DFT results

formula	case	theory	remark	harmonic vibrational frequency of the band's lowest mode [cm⁻¹]	harmonic wavenumber of the highest mode in the band [cm⁻¹]	harmonic frequency ω seen with the IR field perpendicular to the surface plane [cm⁻¹]	harmonic wavenumber for an electric field parallel to the surface [cm⁻¹]
(101) surface of α-cristobalite SiO₂ with 4.9 Q³ silanols/nm²	band of the bend of OH bonded to Hf and Si (mixed with the Si-O stretch of O bonded to Hf and Si; 2 modes per cell) at the reacting site after the step O-HfCl3* + MeNH2 → O-HfCl2(NHMe)* + HCl (earlier: HfCl4 binds at O-H and loses Cl as HCl), A_cell = 1.6 nm²	r2SCAN+rVV10	such values missed their lab check in r2SCAN+rVV10; the product may have lower forms	1025	1045	1044	1030